Computed values

r2SCAN+U predicts that Nb$_3$MoO$_8$ (Cm) has a minimum Nb–O interatomic distance of 1.79 Å and a minimum Mo–O interatomic distance of 2.04 Å. r2SCAN predicts that La2AuGa3 (Pmm2) has a reflectivity for light of wavelength 450 nm of 43 %, a reflectivity for light of wavelength 550 nm of 44 %, a reflectivity for light of wavelength 633 nm of 44 % and a reflectivity for light of wavelength 650 nm of 44 %. r2SCAN+rVV10 predicts that Cs2UTe4 (I4/mmm) has a calculated E$_g$^SOC of 0.00 eV. r2SCAN+rVV10 gives Na2Mg2BiAs (P4mm) a hole eff. mass (ab plane) of 0.30 m0 and a hole effective mass along [001] of 3.9 m0. r2SCAN gives Cu$_2$TiS$_4$ (Imma) an enthalpy of formation of -0.76 eV atom⁻¹. r2SCAN+U gives NiRhRuO$_6$ (P-31c) a modulus of elasticity in shear of 80.6 GPa, a Young's modulus (Y) of 206 GPa, a Poisson ratio of 0.27, a mass per unit volume of 6.31 g/cm^3, a bulk modulus B of 145 GPa and a universal anisotropy of 0.47. r2SCAN predicts that HfCo$_3$B (Pm-3m) has a volume per atom of 11.3 A^3/atom. r2SCAN predicts that PdIn$_6$Sn$_2$ (Amm2) has an average net Bader charge per Pd atom of -0.88 e, an average net Bader charge per In atom of 0.22 e and an average net Bader charge per Sn atom of -0.23 e. r2SCAN with spin–orbit coupling predicts that Al$_2$Te$_5$ (Cmc2$_1$) has a band gap E$_g$ including spin-orbit coupling (r2SCAN) of 1.13 eV. r2SCAN predicts that MgIn$_3$Sn$_4$ (P4/mmm) has a (ρλ)_max (worst transport axis) of 13.4 ×10⁻¹⁶ Ω m². r2SCAN predicts that KCo$_2$As$_2$ (I4/mmm) has an absorptive part of the interband relative permittivity at 0.5 eV of 9.7, an absorptive part of the interband relative permittivity at 0.75 eV of 10, an absorptive part of the interband relative permittivity at 1 eV of 10, an absorptive part of the interband relative permittivity at 1.25 eV of 10, an absorptive part of the interband relative permittivity at 1.5 eV of 17 and an absorptive part of the interband relative permittivity at 2 eV of 14. r2SCAN predicts that MgZnMn$_4$S$_8$ (C2/m) has a bare plasma frequency ω$_{pl}$ of 0.64 eV, an rms Fermi velocity ⟨v_F²⟩^(1/2) of 1.95 ×10⁵ m/s, an interconnect figure of merit ρλ of 251 ×10⁻¹⁶ Ω m², a minimum plasma energy ħω_p of 0.26 eV, a max. plasma freq. of 0.81 eV and a ρλ along the most favorable axis of 164 ×10⁻¹⁶ Ω m². r2SCAN gives ScZr$_5$Zn$_4$ (P4/mmm) an unscreened intraband plasma energy of 2.21 eV, a smallest principal value of unscreened ħω_p of 1.42 eV, an energy of the lowest plasmon mode of 15.12 eV, a fraction of incident sunlight absorbed by an opaque specimen of 43 %, a luminous transmittance T$_{lum}$ for a 10 nm thin film of 19 % and a spectral width of the hyperbolic regime of 0.00 eV. r2SCAN predicts that Ca$_6$N$_3$H$_2$Br (P-3m1) has a volume per atom of 17.4 A^3/atom. r2SCAN predicts that ScRu$_5$Al$_4$ (P4/mmm) has an electric field gradient V$_{zz}$ at Sc of -0.80 ×10²¹ V/m², a quadrupole asymmetry parameter for scandium of 0.00, a Sc NQCC (absolute value) of 4.27 MHz and a highest Sc NQR frequency of 0.914 MHz. r2SCAN+rVV10 predicts that Cs6RaCl8 (Fm-3m) has an average net Bader charge per Cs atom of 0.86 e, an average net Bader charge per Ra atom of 1.62 e and an average net Bader charge per Cl atom of -0.85 e. r2SCAN predicts that V$_4$W$_4$Cr (I4/mmm) has an absorptive part of the interband relative permittivity at 3 eV of 21 and an absorptive part of the interband relative permittivity at 5 eV of 18. r2SCAN+rVV10 predicts that C$_{24}$H$_{32}$N$_4$O$_6$ (P-1) has an average net Bader charge per C atom of 0.39 e, an average net Bader charge per H atom of 0.11 e, an average net Bader charge per O atom of -1.25 e and an average net Bader charge per N atom of -1.32 e. r2SCAN+rVV10 predicts that Cs$_2$ZnSn$_3$Se$_8$ (P2$_1$2$_1$2$_1$) has an enthalpy of formation of -0.80 eV atom⁻¹. r2SCAN+U predicts that La$_2$MnAlO$_6$ (P4/mmm) has an elastic modulus c$_{11}$ of 336 GPa, an elastic modulus c$_{12}$ of 119 GPa, an elastic modulus c$_{13}$ of 147 GPa, an elastic modulus c$_{33}$ of 295 GPa, an elastic modulus c$_{44}$ of 121 GPa and an elastic modulus c$_{66}$ of 128 GPa. r2SCAN gives Sr$_3$SiP$_4$ (Pnma) an average net Bader charge per Sr atom of 1.43 e, an average net Bader charge per Si atom of 1.73 e and an average net Bader charge per P atom of -1.51 e. r2SCAN predicts that CaCoSi$_2$ (R-3m) has an average spin moment m$_s$ per Co site including the moments it induces of 0.85 μ_B. HSE06 gives C$_8$H$_8$O$_2$ (P-1) a calculated lowest direct bandgap of 4.18 eV and a calculated E$_g$^SOC of 4.06 eV. r2SCAN+rVV10 gives Ca$_2$CI (P2/m) an enthalpy of formation of -0.75 eV atom⁻¹.